{"compound": "Cu2ScInO4", "space_group": "P-3m1", "system": "at 600 K", "method": "DFT (r2SCAN)", "a-axis lattice thermal conductivity of a single 100 nm grain [W/mK]": 5.7, "κ_L along b in a single 100 nm grain [W/mK]": 5.7, "intragrain lattice thermal conductivity along c for a grain size of 100 nm [W/mK]": 7.3}
{"compound": "LiHoO2", "space_group": "#14", "method": "DFT (r2SCAN)", "remark": "without LO-TO splitting", "top zone-centre optical mode [1/cm]": 648}
{"compound": "beta-TiBr3", "space_group": "#193", "system": "T/K = 300", "method": "r²SCAN+U+rVV10", "a-axis lattice thermal conductivity of a single 100 nm grain [W/mK]": 0.58, "κ_L along b in a single 100 nm grain [W/mK]": 0.58, "intragrain lattice thermal conductivity along c for a grain size of 100 nm [W/mK]": 7.7}
{"compound": "Mg3In2S6", "space_group": "#146", "method": "hybrid DFT (HSE06)", "electronic dielectric constant": 4.39, "refractive index (RI)": 2.09, "birefringence Δn": 0.000, "electronic zero-frequency reflectivity R(0)": 0.125, "α_el [Å³ per formula unit]": 33.9}
{"compound": "Sr4GeP4", "space_group": "#218", "method": "r²SCAN and r²SCAN+rVV10", "electronic dielectric constant": 7.53, "ε_0 − ε_∞": 7.62, "refractive index (RI)": 2.74, "birefringence Δn": 0.000, "electronic zero-frequency reflectivity R(0)": 0.217, "α_el [Å³ per formula unit]": 39.8}
{"compound": "grossite (CaAl4O7)", "system": "holes", "method": "HSE06 with spin–orbit coupling", "absolute Seebeck coefficient S(T = 300 K) at doping level N = 1e+18 cm⁻³ [uV/K]": 672, "absolute Seebeck coefficient S(T = 300 K) at doping level N = 1e+19 cm⁻³ [uV/K]": 474, "absolute Seebeck coefficient S(T = 300 K) at doping level N = 1e+20 cm⁻³ [uV/K]": 276, "absolute Seebeck coefficient S(T = 300 K) at doping level N = 1e+21 cm⁻³ [uV/K]": 75}
{"compound": "NiPdGe", "space_group": "#129", "method": "DFT (r2SCAN)", "square root of the per-axis mean-square displacement (MSD) of Ni at 298 K [angstrom]": 0.074, "square root of the per-axis mean-square displacement (MSD) of Pd at 298 K [angstrom]": 0.085, "square root of the per-axis mean-square displacement (MSD) of Ge at 298 K [angstrom]": 0.074}
{"compound": "InSn2Br5", "space_group": "#140", "system": "holes", "method": "HSE06 with spin–orbit coupling", "peak thermoelectric power factor per relaxation time at 300 K [×10¹⁰ W/(m K² s)]": 22, "peak thermoelectric power factor per relaxation time at 600 K [×10¹⁰ W/(m K² s)]": 33, "peak thermoelectric power factor per relaxation time at 900 K [×10¹⁰ W/(m K² s)]": 35}